DFT results

According to PET-OMat-S (machine-learned potential), Al₂MoRh₃ [P4/mmm, tetragonal] has a C44 of 144.0 GPa, an isotropic Poisson ratio (VRH) of 0.263, a polycrystalline longitudinal elastic wave velocity v_l of 6.409 km s⁻¹, a transverse acoustic velocity v_T in polycrystalline form of 3.636 km s⁻¹ and a Debye temperature from elastic constants of 500.6 K.